compound, space group, case, method, remark, result
NiSi2 (nickel silicide), -, "non-close-packed step running along [11-2] on the (111) surface, CaF2 type, unreconstructed, intact Si-Ni-Si terrace layer, step height 1 layer, vicinal plane (132), terrace width 7.6 Å, 3rd lowest-energy edge (PBEsol, midpoint μ), min. CN = 4 at Ni, ΔN_Si = −1 per period vs. bulk + terraces", PBEsol, -, "lowering of the step energy by relaxation (per period) 343 meV; number of missing neighbours per period (within 2.80 Å, beyond the terraces') 4; step period 6.60 Å; step height 3.11 Å"
"wurtzite Al0.75Sc0.25N alloyed with Zn and Si at 4.17% and 4.17% of the cation sites, respectively", -, "fully relaxed Al32Sc12Si2Zn2N48 supercell, one special quasi-random structure", LDA, not checked against measurements, lattice constant a 3.199 Å; lattice constant c 4.950 Å
clean TiN(100), -, "reaction thiophene → C4H3S* + H* (by C-H scission, on the surface's metal atoms), lateral cell area 1.16 nm², under 10 Pa of gas", transition-state theory on r2SCAN+rVV10, this method missed its lab check on sticking probabilities, Arrhenius activation energy of the reaction from the adsorbed state (250 °C) 1.72 eV; log10 of the prefactor of the reaction from the adsorbed state in s⁻¹ (250 °C) 14.7; log10 of the rate constant of the reaction from the adsorbed state in s⁻¹ (250 °C) -1.8; log10 of the reverse rate constant in s⁻¹ (250 °C) 5.2; log10 of the reaction probability per collision (250 °C) -8.0
bare W(110) as against amorphous SiO2 with 4.1 × 10¹⁴ OH/cm², -, "initial uptake of MoOCl4 after the inhibitor 3-hexyne (100 Pa; a layer with a one-molecule gap in each cell wherever it stays), 10 Pa precursor partial pressure", transition-state theory on optB88-vdW//r2SCAN+rVV10 (no better than guessing on published processes), "r2SCAN+rVV10 missed its lab check on sticking probabilities; first steps on ideal surfaces, not a film's selectivity; one patch of a glass that a learned potential made; the slab has a lower form; this approach missed its lab check on selectivity; uptake on W(110) may be too high", log10 of the uptake rate on W(110) over that on SiO2 (250 °C) 1.1; log10 of the uptake rate on W(110) over that on SiO2 (400 °C) 1.9; log10 of the uptake rate on W(110) over that on SiO2 (550 °C) 2.4
Al-Hf compound Al3Hf, #139, "Al on the Hf site, Al3Ti-type structure", RPBE + dilute-defect thermodynamics, not checked against measurements, effective formation energy at low temperature (stoichiometric crystal) 1.90 eV
H_i point defect near the interface of a-HfO2 on a-InGaZn4O7, -, "1.8 Å into a-HfO2 from interface 1, q = +1: 1 O neighbors, q = -1: 1 Ga + 1 Zn neighbors, EF = E_VBM(a-InGaZn4O7), H2 molecule reference", HISS, one site in one model; not checked against measurements, formation energy (charge +1) -3.55 eV
"SiH3SiHSiH3 on the Si-terminated TiSi2(111) slab (Strukturbericht C54, initial Br adatom density 8.8 per nm²)", -, lateral cell area: 1.36 nm², rev-vdW-DF2, "the surface itself rearranges; the layer rearranges into a higher form than its reference, and a lower one may exist; the layer has a lower arrangement that the search missed; the search may have missed a lower arrangement of the layer; may include a further rebuilding of the surface; the layer is metastable", shortest bond from adsorbate Si to surface Si 2.40 Å; longest Si-H bond length within the adsorbate 1.50 Å; Si-Si bond length within the adsorbate 2.36 Å
"Si(100)-(2×1), with one F on each dimer atom", -, "etch step (*Si)2(*SiF)Si• + FNO(g) → (*Si)2(*SiF)SiF + NO(g) (the dangling bond taking F from FNO), 1.18 nm² cell", r2SCAN+rVV10, this method missed its lab check on barriers; no saddle was found; semilocal DFT tends to lower or remove radicals' barriers, activation barrier (from the start of the path) 0.00 eV
Mo(PF2)2(PF3)2* fragmentation step giving Mo(PF2)(PF3)2* + PF2* on an Mo(110) slab, -, -, harmonic transition-state theory on rev-vdW-DF2, this method missed its lab check on barriers; an earlier saddle may be higher, "log10 of the forward rate constant in s⁻¹ (200 °C) 6.4; log10 of the forward rate constant in s⁻¹ (300 °C) 7.5; log10 of the forward rate constant in s⁻¹ (400 °C) 8.3; log10 of the backward rate constant in s⁻¹ (300 °C, per site at unit coverages) 8.3"
amorphous Ga-Zn oxide (Ga:Zn = 5:1), -, "Ga atom (bonded to 4 O; 2.95 Å from the defect) at an O vacancy holding one H (charge +1; as H on metal; the missing O was bonded to 2 Ga and 1 Zn; nearest metals Ga at 1.9 Å, Ga at 2.0 Å, Ga at 3.2 Å, Ga at 3.3 Å and Zn at 3.5 Å)", r²SCAN, "not checked against measurements; a learned potential made the glass; without the cell's charged background, about 0.2 eV higher per unit of positive charge; with the core hole its sign may differ", initial-state Ga 1s binding-energy shift (relative to its element's mean in the defect-free film) 0.34 eV; initial-state Ga 1s binding-energy shift (relative to the same atom without the defect) 0.21 eV
"SiH2Cl2 adsorbed on AlN(0001), with NH2 on three in four of the top Al atoms and NH3 on the rest", -, "coverage 1.00 per nm², intact", r2SCAN+rVV10, the slab has an unscreened polarization field, deformation energy of the surface 0.01 eV; deformation energy of the adsorbate 0.00 eV; interaction energy of the deformed adsorbate and surface -0.37 eV; nonlocal dispersion term of the adsorption energy -0.23 eV; zero-point energy change on adsorption 0.01 eV; highest harmonic wavenumber of the adsorbate 2284 cm-1
the gas-phase reaction HfI4 + SiF(OSiH3)3 → HfFI3 + SiI(OSiH3)3, -, second reactant: a molecular model of a fluoride; surface modeled: silica, ωB97X-D3(BJ), -, Hf-F distance (new bond in the first product) 1.88 Å; Hf-F Mayer bond order (new bond in the first product) 1.08; Hirshfeld charge on the Hf in the first product 0.55 e; Si-I distance (new bond in the second product) 2.43 Å; Si-I Mayer bond order (new bond in the second product) 1.07; Hirshfeld charge on the Si at the reaction site in the second product 0.53 e